crystal & space group & functional & visible light transmission (VLT) through a 10 nm film [%] & spectral width of the indefinite-permittivity range [eV] & average interband ε₂ between 800 and 2500 nm \\
\hline
Zn$_2$Li$_3$ & R$\bar{3}$m & DFT (r2SCAN) & 48 & 0.00 & 26 \\